Computed values

Ga3In2P5 (space group R3m) by PET-OMat-S+D3(BJ) (machine-learned potential) (remark: without LO-TO splitting) -> top optical phonon 381 cm-1
AlSe2TaTe2, 2D form, +1.5% uniaxial strain along the shortest lattice vector by SevenNet-l3i5 (machine-learned potential) (remark: doubtful: it relaxed to a cell whose proportions differ from the given one's by over 8%) -> energy relative to the unstrained cell 0.905 meV/atom, uniaxial stress, positive in tension 0.471 N/m
Li2NbO6Ta (space group R-3) by DFT (PBEsol) -> hole mass (harmonic mean over directions) 1.679 m_e
MgP4Rh6 (space group P-6m2), (0001) plane strained biaxially by +2% by PET-MAD-S 1.6 (machine-learned potential) -> energy relative to the unstrained cell 8.469 meV/atom, mean in-plane stress, positive in tension 4.695 GPa
kalininite (zinc thiochromite), uniaxially strained by -1.5% along [001], zero transverse strain by PET-OMat-S (machine-learned potential) -> lowest optical phonon at the zone centre (negative if imaginary) 119.0 cm⁻¹
Al4GaInN6 (space group Cm), +1.6% biaxial strain parallel to (100), zero out-of-plane strain by DFT (PBEsol) (remark: doubtful) -> hole mass (harmonic mean over directions) 0.845 m_e
AlB5N3P3 (space group Cm), -2.4% biaxial strain in the (001) plane, other dimensions held by PBE+D3(BJ) -> energy relative to the unstrained cell 12.87 meV/atom, mean in-plane stress, positive in tension -7.403 GPa
O6Pb2SnTi (space group P4/mmm) by DFT (PBE) -> mean electron mass 0.30 m_e